First-principles data

crystal; method; remark; result
CoAl(110)/Nb₃Te(110) junction; r2SCAN+rVV10; -; "work of separation 3.95 J/m²; shortest distance across 2.27 Å; contact potential 1.38 eV"
In₂Si₂O₇(010)/BaSe(100) junction; r2SCAN+rVV10; -; "work of separation 1.25 J/m²; shortest distance across 2.52 Å; interface dipole 0.608 eV"
InTe(110)/BaAgP(101̄2) junction, coincidence cell 4; r2SCAN+rVV10; this method failed a lab check: work of separation; work of separation 1.09 J/m²
Mg(0001)/NbGa₃(001) junction; r2SCAN+rVV10; -; "work of separation 2.02 J/m²; shortest distance across 2.73 Å; contact potential -0.577 eV"
Pnma Sb2Se3(101) on Fd-3m Si(110), fit 2; r2SCAN+rVV10; -; "work of separation 0.841 J/m²; shortest distance across 2.33 Å; interface dipole -0.0523 eV"
P4/mmm NbRu(111) on I41/amd TaBO4(110); r2SCAN+rVV10; this method failed a lab check: work of separation; work of separation 2.30 J/m²
Cs₂PtC₂(101̄0)/Cu₂ZnSnS₄(001) junction, coincidence cell 3; r2SCAN+rVV10; -; "work of separation 0.818 J/m²; shortest distance across 2.65 Å; interface dipole -2.49 eV"
C2/m Pt3Si(11-1) on P21/c MoO2(010); r2SCAN+rVV10; -; "work of separation 1.98 J/m²; shortest distance across 1.66 Å; contact potential -0.775 eV"
TiN(100)/Ba₂ZnN₂(001) junction, coincidence cell 2; r2SCAN+rVV10; this method failed a lab check: work of separation; work of separation 0.893 J/m²
In(110)/SrS(100) junction; r2SCAN+rVV10; this method failed a lab check: work of separation; work of separation 0.438 J/m²
I41md TaAs(103) on R-3m CdCN2(01-12), fit 2; r2SCAN+rVV10; this method failed a lab check: work of separation; work of separation 0.773 J/m²
SnS₂(0001)/cubic GaN(111)A junction; r2SCAN+rVV10; -; "work of separation 1.22 J/m²; shortest distance across 1.67 Å; interface dipole 0.460 eV"
Al(111)/SrSb₂O₆(101̄1) junction; r2SCAN+rVV10; this method failed a lab check: work of separation; work of separation 1.95 J/m²
bilayer AlSiTe3; r2SCAN+rVV10; this method failed a lab check: work of separation; work of separation 0.250 J/m²
P6/mmm TiB2(10-11) on P-6m2 NbN(10-10); r2SCAN+rVV10; -; "work of separation 3.05 J/m²; shortest distance across 1.53 Å; contact potential -0.988 eV"
SrNb₂O₆(010)/NdRhO₃(100) junction; r2SCAN+rVV10; -; "work of separation 2.04 J/m²; shortest distance across 1.94 Å; interface dipole -0.00852 eV"
Cu₂CdGeTe₄(103)/hexagonal MoS₂(0001) junction; r2SCAN+rVV10; -; "work of separation 0.252 J/m²; shortest distance across 2.28 Å; interface dipole 0.114 eV"
Sr₂Ru₃O₁₀(101̄)/Ir₂Si(001) junction; r2SCAN+rVV10; -; "work of separation 3.02 J/m²; shortest distance across 1.65 Å; contact potential 0.136 eV"
Cu(111) on Ta-ended Ta2N(0001) (ε-Fe2N structure); r2SCAN+rVV10; -; "work of separation 4.39 J/m²; work of adhesion (at most twice the metal's surface energy) 3.71 J/m²; contact angle 0 degrees; spacing 2.17 Å"
ThSe₂(001)/ThS₂(001) junction; r2SCAN+rVV10; -; "work of separation 1.69 J/m²; shortest distance across 2.82 Å; interface dipole 1.41 eV"
InGaO₃(112̄0)/FeAs₂(101) junction; r2SCAN+rVV10; -; "work of separation 1.43 J/m²; shortest distance across 1.83 Å; interface dipole -0.894 eV"
Mo₂B(001)/YScO₃(100) junction; r2SCAN+rVV10; this method failed a lab check: work of separation; work of separation 2.03 J/m²
R-3c RhF3(01-12) on Pmc21 AlInN2(010) [wurtzite (10-10)]; r2SCAN+rVV10; -; "work of separation 1.60 J/m²; shortest distance across 2.04 Å; interface dipole 2.72 eV"
P6/mmm YCu5(10-10) on P4/mmm TiAlN2(001) [rock salt (100)]; r2SCAN+rVV10; -; "work of separation 2.27 J/m²; shortest distance across 2.06 Å; contact potential 2.67 eV"
I4/mmm In(101) on Fm-3m VH2(110), fit 3; r2SCAN+rVV10; -; "work of separation 1.55 J/m²; shortest distance across 2.25 Å; contact potential 0.0765 eV"
YF₃(010)/CuInS₂(110) junction; r2SCAN+rVV10; -; "work of separation 0.415 J/m²; shortest distance across 2.12 Å; interface dipole -0.400 eV"
Pm(0001)/Cu(111) junction; r2SCAN+rVV10; -; "work of separation 2.80 J/m²; shortest distance across 2.70 Å; contact potential -1.62 eV"
Co₂MnSi(110)/CoPt(001) junction; r2SCAN+rVV10; -; "work of separation 4.43 J/m²; shortest distance across 2.32 Å; contact potential 0.322 eV"
hexagonal BN(0001)/CaCd₂Sb₂(0001) junction; r2SCAN+rVV10; -; "work of separation 0.355 J/m²; shortest distance across 3.18 Å; interface dipole -0.572 eV"
MoC(101̄0)/SrZn₂As₂(101̄1) junction; r2SCAN+rVV10; this method failed a lab check: work of separation; work of separation 1.24 J/m²
BaPd(010)/YH₂(111) junction, coincidence cell 2; r2SCAN+rVV10; -; "work of separation 0.560 J/m²; shortest distance across 2.88 Å; contact potential -0.781 eV"
Li₃N(112̄0)/K₂S₃(110) junction, coincidence cell 2; r2SCAN+rVV10; -; "work of separation 0.613 J/m²; shortest distance across 2.53 Å; interface dipole 1.16 eV"